| Formula | System | Theory | Remark | Result |
|---|---|---|---|---|
| clean Si(111)-2×2 with adatoms | band of the antisymmetric Si-H stretch of SiH2 bonded to Cl and Si (one mode per cell) at the reacting site after the step SiH2Cl2(g) → SiH2Cl* + Cl* (at an adatom and the nearest rest atom (bare Si and bare Si)), cell area 1.5 nm² | PBEsol | not checked against measurements; the product may have lower forms; rough, from few k-points | infrared intensity per cell, sum of the two in-plane polarizations 100 km/mol |
| amorphous SiO2 with 4.1 Si-CH3 per nm² | band of the rock of CH3 bonded to Si (the lower in wavenumber of 2 such; 2 modes per cell), cell area 1.5 nm² | PBEsol | not checked against measurements; one small patch, and a learned potential made the glass; rough, from few k-points | infrared intensity per cell, sum of the two in-plane polarizations 37 km/mol |
| β-Si3N4(0001) with 6.0 NH2 and 6.0 NH per nm² | band of the scissor of NH2 bonded to Si (6 modes per cell) at the reacting site before the step N-MoF5* + NH3 → N-MoF4(NH2)* + HF (earlier: MoF6 binds at N-H and loses F as HF; one surface proton had also moved), 1.5 nm² cell | PBEsol | not checked against measurements | I<sub>IR</sub> per cell (E ⊥ surface) 150 km/mol |